Calculated properties

At the r2SCAN meta-GGA level, Ca$_{2}$Mg$_{5}$As$_{3}$N$_{2}$ (#139) shows a reflectivity at 450 nm of 26 %, a reflectivity at 550 nm of 19 %, a reflectivity at 633 nm of 14 % and a reflectivity at 650 nm of 13 %.
At the r2SCAN meta-GGA level, HfCuZn (Immm) shows a reflectivity at 450 nm of 48 %, a reflectivity at 550 nm of 59 %, a reflectivity at 633 nm of 61 % and a reflectivity at 650 nm of 60 %.
According to r2SCAN meta-GGA, BaScGa (#129) has a reflectivity at 450 nm of 46 %, a reflectivity at 550 nm of 48 %, a reflectivity at 633 nm of 51 % and a reflectivity at 650 nm of 52 %.
According to r2SCAN meta-GGA, V$_{2}$GaSn$_{2}$ (#64) has a reflectivity at 450 nm of 51 %, a reflectivity at 550 nm of 54 %, a reflectivity at 633 nm of 54 % and a reflectivity at 650 nm of 54 %.
At the r2SCAN meta-GGA level, AlZr$_{6}$N$_{4}$ (#63) shows a reflectivity at 450 nm of 50 %, a reflectivity at 550 nm of 48 %, a reflectivity at 633 nm of 56 % and a reflectivity at 650 nm of 57 %.
According to r2SCAN meta-GGA, ordered Mg$_{0.8}$Zn$_{0.2}$Pt$_{3}$ (#123) has a reflectivity at 450 nm of 66 %, a reflectivity at 550 nm of 67 %, a reflectivity at 633 nm of 63 % and a reflectivity at 650 nm of 64 %.
According to r2SCAN meta-GGA, ScPd$_{8}$Sb$_{2}$ (#71) has a reflectivity at 450 nm of 53 %, a reflectivity at 550 nm of 54 %, a reflectivity at 633 nm of 56 % and a reflectivity at 650 nm of 57 %.
According to r2SCAN meta-GGA, TiPd2Au (Pmmn) has a reflectivity at 450 nm of 54 %, a reflectivity at 550 nm of 54 %, a reflectivity at 633 nm of 59 % and a reflectivity at 650 nm of 60 %.
At the r2SCAN meta-GGA level, YHg$_{2}$ (#191) shows a reflectivity at 450 nm of 44 %, a reflectivity at 550 nm of 49 %, a reflectivity at 633 nm of 55 % and a reflectivity at 650 nm of 55 %.
According to r2SCAN meta-GGA, YScRhCu (F-43m) has a reflectivity at 450 nm of 36 %, a reflectivity at 550 nm of 43 %, a reflectivity at 633 nm of 44 % and a reflectivity at 650 nm of 45 %.
According to r2SCAN meta-GGA, SrCu$_{2}$GaSe$_{4}$ (#121) has a reflectivity at 450 nm of 28 %, a reflectivity at 550 nm of 21 %, a reflectivity at 633 nm of 23 % and a reflectivity at 650 nm of 23 %.
At the r2SCAN meta-GGA level, Zr$_{3}$NiIrPdAl$_{3}$ (#174) shows a reflectivity at 450 nm of 50 %, a reflectivity at 550 nm of 59 %, a reflectivity at 633 nm of 55 % and a reflectivity at 650 nm of 55 %.
At the r2SCAN meta-GGA level, HfVB4 (Immm) shows a reflectivity at 450 nm of 44 %, a reflectivity at 550 nm of 49 %, a reflectivity at 633 nm of 53 % and a reflectivity at 650 nm of 54 %.
At the r2SCAN+rVV10 level, La$_{3}$CBi (#221) shows a reflectivity at 450 nm of 35 %, a reflectivity at 550 nm of 26 %, a reflectivity at 633 nm of 28 % and a reflectivity at 650 nm of 30 %.
At the r2SCAN meta-GGA level, Pd$_{5}$Ga$_{2}$Al (#55) shows a reflectivity at 450 nm of 52 %, a reflectivity at 550 nm of 58 %, a reflectivity at 633 nm of 62 % and a reflectivity at 650 nm of 63 %.
According to r2SCAN+rVV10, RbMnTe2 (I-4m2) has a reflectivity at 450 nm of 23 %, a reflectivity at 550 nm of 14 %, a reflectivity at 633 nm of 8 % and a reflectivity at 650 nm of 7 %.
According to r2SCAN meta-GGA, Ti$_{5}$PtSb$_{3}$ (#193) has a reflectivity at 450 nm of 42 %, a reflectivity at 550 nm of 49 %, a reflectivity at 633 nm of 51 % and a reflectivity at 650 nm of 53 %.
At the r2SCAN meta-GGA level, SrRh$_{12}$B$_{6}$ (#166) shows a reflectivity at 450 nm of 55 %, a reflectivity at 550 nm of 56 %, a reflectivity at 633 nm of 60 % and a reflectivity at 650 nm of 61 %.
At the r2SCAN meta-GGA level, MgAuGa$_{5}$ (#123) shows a reflectivity at 450 nm of 80 %, a reflectivity at 550 nm of 75 %, a reflectivity at 633 nm of 76 % and a reflectivity at 650 nm of 76 %.
According to r2SCAN meta-GGA, BaMgPd$_{2}$In$_{4}$ (#38) has a reflectivity at 450 nm of 57 %, a reflectivity at 550 nm of 61 %, a reflectivity at 633 nm of 63 % and a reflectivity at 650 nm of 64 %.
At the r2SCAN meta-GGA level, Ti$_{3}$Nb$_{2}$Rh$_{2}$ (#139) shows a reflectivity at 450 nm of 51 %, a reflectivity at 550 nm of 54 %, a reflectivity at 633 nm of 68 % and a reflectivity at 650 nm of 68 %.
At the r2SCAN meta-GGA level, LiPtF6 (R-3) shows a reflectivity at 450 nm of 11 %, a reflectivity at 550 nm of 17 %, a reflectivity at 633 nm of 14 % and a reflectivity at 650 nm of 13 %.
At the r2SCAN meta-GGA level, Nb$_{5}$Ni (#65) shows a reflectivity at 450 nm of 64 %, a reflectivity at 550 nm of 70 %, a reflectivity at 633 nm of 73 % and a reflectivity at 650 nm of 73 %.
At the r2SCAN meta-GGA level, HoAu$_{2}$ (#139) shows a reflectivity at 450 nm of 39 %, a reflectivity at 550 nm of 59 %, a reflectivity at 633 nm of 55 % and a reflectivity at 650 nm of 55 %.